{"compound": "monoclinic CdHg4ZnSe3Te3", "space_group": "No. 8", "method": "AM05", "remark": "doubtful: it includes the strain energy of another functional's geometry", "enthalpy of formation [eV atom⁻¹]": -0.3}
{"compound": "hexagonal SiGe", "space_group": "No. 186", "method": "DFT-PBE", "remark": "doubtful: it includes the strain energy of another functional's geometry", "enthalpy of formation [eV atom⁻¹]": 0.0}
{"compound": "monoclinic TiNb5C3N3", "space_group": "No. 8", "method": "DFT (LDA)", "remark": "doubtful: it includes the strain energy of another functional's geometry", "enthalpy of formation [eV atom⁻¹]": -1.1}
{"compound": "tetragonal In4AsP2Sb", "space_group": "No. 121", "method": "DFT-PBEsol", "enthalpy of formation [eV atom⁻¹]": -0.1}
{"compound": "tetragonal K4Mg4SbAs3", "space_group": "No. 107", "method": "DFT (LDA)", "enthalpy of formation [eV atom⁻¹]": -0.7}
{"compound": "BiCuSeO", "space_group": "P4/nmm", "method": "DFT-PBEsol", "remark": "doubtful: it includes the strain energy of another functional's geometry", "enthalpy of formation [eV atom⁻¹]": -0.7}
{"compound": "rhombohedral Zn2PBr", "space_group": "No. 160", "method": "rVV10", "remark": "doubtful: it includes the strain energy of another functional's geometry", "enthalpy of formation [eV atom⁻¹]": -0.5}
{"compound": "LuScO3", "space_group": "P3m1", "method": "DFT (LDA)", "enthalpy of formation [eV atom⁻¹]": -4.0}
{"compound": "tetragonal Cs2SnClI5", "space_group": "No. 107", "method": "MACE-MPA-0 (machine-learned potential)", "enthalpy of formation [eV atom⁻¹]": -1.2}
{"compound": "α-quartz silicon(IV) oxide", "space_group": "No. 154", "method": "r2SCAN+rVV10", "remark": "doubtful: it includes the strain energy of another functional's geometry", "enthalpy of formation [eV atom⁻¹]": -3.1, "observed": "formation enthalpy -910.7 kJ/mol (alpha quartz, single crystal, 298.15 K)"}
{"compound": "cubic CaZn3F8", "space_group": "No. 221", "method": "SevenNet-0 (machine-learned potential)", "enthalpy of formation [eV atom⁻¹]": -2.6}
{"compound": "rhombohedral NaLi3Nb4O12", "space_group": "No. 146", "method": "SevenNet-l3i5 (machine-learned potential)", "enthalpy of formation [eV atom⁻¹]": -2.5}
{"compound": "L12 TaIr3", "space_group": "No. 221", "method": "DFT-PBE", "enthalpy of formation [eV atom⁻¹]": -0.7}
{"compound": "orthorhombic CoCrS2Br2", "space_group": "No. 25", "method": "rVV10", "enthalpy of formation [eV atom⁻¹]": -0.7}
{"compound": "ZnCdCu2F8", "space_group": "I422", "method": "DFT-r2SCAN", "remark": "doubtful: it includes the strain energy of another functional's geometry", "enthalpy of formation [eV atom⁻¹]": -2.1}
{"compound": "monoclinic HfZrBr8", "space_group": "No. 3", "method": "SCAN", "remark": "doubtful: it includes the strain energy of another functional's geometry", "enthalpy of formation [eV atom⁻¹]": -1.7}
{"compound": "skippenite (Bi2Se2Te)", "method": "DFT (LDA)", "enthalpy of formation [eV atom⁻¹]": -0.3, "observed": "formation enthalpy -128 kJ/mol"}
{"compound": "orthorhombic Al4BSb2As3", "space_group": "No. 44", "method": "DFT-PBEsol", "enthalpy of formation [eV atom⁻¹]": -0.1}
{"compound": "cristobalite-like GeSe2", "space_group": "I-42d", "method": "r2SCAN+D3(BJ)", "remark": "doubtful: it includes the strain energy of another functional's geometry", "enthalpy of formation [eV atom⁻¹]": -0.3, "observed": "GeSe2 (phase not stated): formation enthalpy -93.2 kJ/mol (298.15 K)"}
{"compound": "CdHg3I3Br5", "space_group": "Pmm2", "method": "PBE+D3(BJ)", "enthalpy of formation [eV atom⁻¹]": -0.7}
{"compound": "orthorhombic HfIr3Co3As4", "space_group": "No. 38", "method": "SevenNet-l3i5 (machine-learned potential)", "enthalpy of formation [eV atom⁻¹]": -0.4}
{"compound": "triclinic Na4TeO5", "space_group": "No. 2", "method": "DFT-PBEsol", "remark": "doubtful: it includes the strain energy of another functional's geometry", "enthalpy of formation [eV atom⁻¹]": -1.6}
{"compound": "tetragonal HfTaNbC3", "space_group": "No. 107", "method": "PET-MAD-S 1.6 (machine-learned potential)", "enthalpy of formation [eV atom⁻¹]": -0.9}
{"compound": "TaN", "space_group": "P-62m", "method": "DFT (LDA)", "remark": "doubtful: it includes the strain energy of another functional's geometry", "enthalpy of formation [eV atom⁻¹]": -1.6, "observed": "TaN (phase not stated): formation enthalpy -251 kJ/mol, or -1.301 eV/atom (single crystal, 298 K)"}